First-principles data

According to r2SCAN, W$_3$Ru$_3$Pt$_2$ [Pmmm] has a unscreened plasma energy of free electrons of 4.93 eV, a least unscreened plasma energy over polarisations of 4.39 eV, a lowest plasmon of 13.77 eV, a plasmonic quality −ε1/ε2 at 633 nm of 0.11, a sunlight absorbed by an opaque piece of 33 % and a daylight through a 10 nm film of 11 %. At the r2SCAN+rVV10 level, AuBi [P6$_3$/mmc] shows a unscreened plasma energy of free electrons of 8.41 eV, a least unscreened plasma energy over polarisations of 8.27 eV, a lowest plasmon of 11.00 eV, a plasmonic quality −ε1/ε2 at 633 nm of 0.91, a sunlight absorbed by an opaque piece of 26 % and a daylight through a 10 nm film of 34 %. According to r2SCAN+rVV10, Ba2RhInN [P4/mmm] has a unscreened plasma energy of free electrons of 3.38 eV, a lowest plasmon of 10.17 eV, a plasmonic quality −ε1/ε2 at 633 nm of 0.72, a sunlight absorbed by an opaque piece of 40 %, a daylight through a 10 nm film of 46 % and a mean interband ε2 from 800 to 2500 nm of 35. According to r2SCAN+rVV10, RbBi2 [Fd-3m] has a unscreened plasma energy of free electrons of 6.47 eV, a lowest plasmon of 3.78 eV, a width of clear window above plasmon of 0.00 eV, a plasmonic quality −ε1/ε2 at 633 nm of 5.0, a sunlight absorbed by an opaque piece of 13 % and a daylight through a 10 nm film of 59 %. At the r2SCAN level, HfZr$_3$Ge$_2$C$_2$ [P3m1] shows a unscreened plasma energy of free electrons of 4.54 eV, a least unscreened plasma energy over polarisations of 3.57 eV, a lowest plasmon of 18.95 eV, a sunlight absorbed by an opaque piece of 46 %, a daylight through a 10 nm film of 23 % and a width of hyperbolic range of 0.00 eV. At the r2SCAN level, CaAu$_2$In [P6$_3$/mmc] shows a unscreened plasma energy of free electrons of 5.60 eV, a least unscreened plasma energy over polarisations of 4.32 eV, a lowest plasmon of 11.08 eV, a plasmonic quality −ε1/ε2 at 633 nm of 1.4, a sunlight absorbed by an opaque piece of 27 % and a daylight through a 10 nm film of 45 %. At the r2SCAN level, ScAg$_2$Zn [I$\bar{4}$m2] shows a unscreened plasma energy of free electrons of 5.23 eV, a least unscreened plasma energy over polarisations of 4.14 eV, a lowest plasmon of 11.36 eV, a plasmonic quality −ε1/ε2 at 633 nm of 0.45, a sunlight absorbed by an opaque piece of 38 % and a daylight through a 10 nm film of 40 %. According to r2SCAN, Ti$_4$TaCo$_5$ [P4/mmm] has a unscreened plasma energy of free electrons of 3.89 eV, a least unscreened plasma energy over polarisations of 3.29 eV, a lowest plasmon of 16.18 eV, a sunlight absorbed by an opaque piece of 48 %, a daylight through a 10 nm film of 21 % and a width of hyperbolic range of 0.00 eV. At the r2SCAN level, La4Cu2Au5 [P2/m] shows a unscreened plasma energy of free electrons of 3.53 eV, a least unscreened plasma energy over polarisations of 3.20 eV, a lowest plasmon of 11.46 eV, a plasmonic quality −ε1/ε2 at 633 nm of 0.61, a sunlight absorbed by an opaque piece of 38 % and a daylight through a 10 nm film of 41 %. At the r2SCAN level, Li$_5$Pd$_6$Ge [Cmmm] shows a unscreened plasma energy of free electrons of 4.97 eV, a least unscreened plasma energy over polarisations of 4.61 eV, a plasmonic quality −ε1/ε2 at 633 nm of 0.63, a sunlight absorbed by an opaque piece of 33 %, a daylight through a 10 nm film of 29 % and a width of hyperbolic range of 0.00 eV. According to r2SCAN, TbFe2Si2 [I4/mmm] has a unscreened plasma energy of free electrons of 3.95 eV, a least unscreened plasma energy over polarisations of 3.51 eV, a lowest plasmon of 16.92 eV, a sunlight absorbed by an opaque piece of 48 %, a daylight through a 10 nm film of 32 % and a width of hyperbolic range of 0.00 eV. At the r2SCAN level, MoSi [Cmcm] shows a unscreened plasma energy of free electrons of 3.56 eV, a least unscreened plasma energy over polarisations of 3.04 eV, a lowest plasmon of 22.49 eV, a sunlight absorbed by an opaque piece of 50 %, a daylight through a 10 nm film of 20 % and a width of hyperbolic range of 0.00 eV.